[HSE06] Si (silicon), substitutional zinc, charge -1, spin 1/2, about Cs symmetry, nucleus: Si with 3 Si at 2.34 to 2.35 Å and 1 Zn at 2.50 Å, with the most spin (remark: the isotropic part lacks core polarization): ²⁹Si A-tensor principal component of least magnitude = -91.7 MHz, ²⁹Si principal hyperfine coupling constant (intermediate in magnitude) = -92.1 MHz, largest-magnitude principal value of the ²⁹Si hyperfine tensor = -214 MHz